Computed values

Within DFT (LDA), Zr₂NbGe₂ (space group P4/mbm) is found to have a N(E) within ~0.2 eV of E_F of 0.501 states/eV per atom.
Hf5MoCo4 (space group P4/mmm) (+3% shear strain between [100] and [001]) was studied in r2SCAN+rVV10, where its N(E) within ~0.2 eV of E_F equals 0.574 states/eV per atom, its spin polarization around the Fermi energy equals 31.15 % and its largest local spin magnetic moment μ_spin equals 1.414 μ_B.
SnPt2S2Se4 (space group P3m1) (+2.4% uniaxial strain along [1-100]) was studied in HSE06+D3(BJ), where its N(E) within ~0.2 eV of E_F equals 0.050 states/eV per atom.
Within OFR2, Co5AlSi4 (space group P4/mmm) is found to have a N(E) within ~0.2 eV of E_F of 0.383 states/eV per atom and a largest local spin magnetic moment μ_spin of 0.795 μ_B.
Within DFT-HSE06, ZnSnBi₂ (space group Fm3̄m) is found to have a N(E) within ~0.2 eV of E_F of 0.543 states/eV per atom and an average v_F of 9.824 10⁵ m/s.
NpCo2Si2 (space group I4/mmm) was studied in r2SCAN+SOC (remark: not the ground state), where its N(E) within ~0.2 eV of E_F equals 0.738 states/eV per atom, its largest local spin magnetic moment μ_spin equals 3.250 μ_B and its maximum absolute local orbital moment equals 1.663 μ_B.
CeAu₂Ga₂ (space group I4/mmm) was studied in DFT-PBEsol (remark: doubtful), where its N(E) within ~0.2 eV of E_F equals 1.772 states/eV per atom and its largest local spin magnetic moment μ_spin equals 0.688 μ_B.
Within r2SCAN+rVV10, MoRu3Si2 (space group P4/mmm) is found to have a N(E) within ~0.2 eV of E_F of 0.367 states/eV per atom.
CrCoGe (space group P63/mmc) was studied in mBEEF, where its N(E) within ~0.2 eV of E_F equals 0.512 states/eV per atom, its spin polarization around the Fermi energy equals 35.17 % and its largest local spin magnetic moment μ_spin equals 2.915 μ_B.
Within DFT (LDA), HfZr₂Ge₂ (space group P3m1) is found to have a N(E) within ~0.2 eV of E_F of 0.647 states/eV per atom.
Within r2SCAN+rVV10, Y2Ag5Si2 (space group P4/mmm) (on the lattice of Y2Pd5Si2) is found to have a N(E) within ~0.2 eV of E_F of 0.463 states/eV per atom.
Sb4SSe5 (space group C2/m) (-3.6% biaxial strain in the (001) plane, other dimensions held) was studied in DFT-r2SCAN, where its N(E) within ~0.2 eV of E_F equals 0.134 states/eV per atom, its E_strained − E_unstrained equals 18.84 meV/atom and its average in-plane normal stress (+ tensile, − compressive) equals -3.119 GPa.
Mg₂Y₃ (space group P4/mmm) (at 3 GPa) was studied in optPBE-vdW, where its N(E) within ~0.2 eV of E_F equals 1.263 states/eV per atom.
Within optPBE-vdW, Cu3Au-type Sc₃In is found to have a N(E) within ~0.2 eV of E_F of 1.915 states/eV per atom, an average v_F of 1.696 10⁵ m/s, a Hill shear modulus of 32.06 GPa, an isotropic Young's modulus in the Voigt–Reuss–Hill (VRH) scheme of 82.02 GPa, a c11 of 94.51 GPa and a c12 of 45.56 GPa.
HfN (space group P6̄2m) was studied in DFT (LDA), where its N(E) within ~0.2 eV of E_F equals 0.620 states/eV per atom.
Mo₂TiZr₂N₅ (space group R3m) was studied in DFT-r2SCAN, where its N(E) within ~0.2 eV of E_F equals 0.498 states/eV per atom.
Within WC, YRh2P2 (space group P4/nmm) is found to have a N(E) within ~0.2 eV of E_F of 0.506 states/eV per atom.
Within DFT (LDA), Hf₄InGa (space group Cmmm) (+1.2% axial strain in the [010] direction) is found to have a N(E) within ~0.2 eV of E_F of 0.439 states/eV per atom.
Sc₃Co₂Zn (space group P4/mmm) was studied in PBEsol+SOC, where its N(E) within ~0.2 eV of E_F equals 0.606 states/eV per atom and its largest local spin magnetic moment μ_spin equals 0.016 μ_B.
Within DFT-PBEsol, MgPd₅Cd₂ (space group I4/mmm) is found to have a N(E) within ~0.2 eV of E_F of 0.215 states/eV per atom, a Hill shear modulus of 45.77 GPa, an isotropic Young's modulus in the Voigt–Reuss–Hill (VRH) scheme of 124.2 GPa, a c11 of 212.4 GPa, a c12 of 80.58 GPa and a c13 of 138.3 GPa.
Within DFT-r2SCAN, NaTi₂O₄ (space group Imm2) is found to have a N(E) within ~0.2 eV of E_F of 0.172 states/eV per atom and an E − E(Pnma) of 118.8 meV/atom.
Fe₃Ni (space group P2/m) (+1% axial strain in the [100] direction) was studied in LDA (VWN), where its N(E) within ~0.2 eV of E_F equals 1.177 states/eV per atom, its average v_F equals 2.504 10⁵ m/s, its spin polarization around the Fermi energy equals -27.11 % and its largest local spin magnetic moment μ_spin equals 2.395 μ_B.
Ta2SiC (space group P63/mmc) (on the lattice of Zr2SiC) was studied in vdW-DF3-opt1, where its N(E) within ~0.2 eV of E_F equals 0.417 states/eV per atom.
YTiCl₆ (space group Fm3̄m) was studied in DFT-PBEsol, where its N(E) within ~0.2 eV of E_F equals 0.641 states/eV per atom, its spin polarization around the Fermi energy equals 99.86 % and its largest local spin magnetic moment μ_spin equals 0.817 μ_B.
AuGeSb (space group F-43m) (+3% uniaxial strain along [110]) was studied in MS2, where its N(E) within ~0.2 eV of E_F equals 0.264 states/eV per atom, its average v_F equals 7.594 10⁵ m/s, its E_strained − E_unstrained equals 3.100 meV/atom and its axial stress under uniaxial loading (tensile positive) equals 1.574 GPa.
TiV3C3 (space group R3m) (+3% biaxial strain in the (0001) plane) was studied in DFT (LDA), where its N(E) within ~0.2 eV of E_F equals 0.721 states/eV per atom.
Within DFT-r2SCAN, Sc₃As₂Se (space group P3̄m1) (+1% axial strain in the [112̄0] direction) is found to have a N(E) within ~0.2 eV of E_F of 0.285 states/eV per atom, an E_strained − E_unstrained of 0.811 meV/atom and an axial stress under uniaxial loading (tensile positive) of 1.357 GPa.
Within MS0, MnCo2Zn3 (space group Cmmm) (+1% biaxial strain in the (001) plane) is found to have a N(E) within ~0.2 eV of E_F of 0.497 states/eV per atom, a spin polarization around the Fermi energy of -47.60 % and a largest local spin magnetic moment μ_spin of 3.485 μ_B.
Within DFT-r2SCAN, NaDySSe (space group R3m) is found to have a N(E) within ~0.2 eV of E_F of 0.805 states/eV per atom, an average v_F of 0.529 10⁵ m/s, a spin polarization around the Fermi energy of -98.84 % and a largest local spin magnetic moment μ_spin of 4.788 μ_B.
Within DFT (LDA), ZrW₂Se₄Te₂ (space group P3m1) is found to have a N(E) within ~0.2 eV of E_F of 0.396 states/eV per atom.
NbMo (space group Pm3̄m) was studied in PBEsol+SOC, where its N(E) within ~0.2 eV of E_F equals 0.559 states/eV per atom.
Ba₂AgCd₄Al₃ (space group P4̄m2) was studied in rev-vdW-DF2, where its N(E) within ~0.2 eV of E_F equals 0.509 states/eV per atom.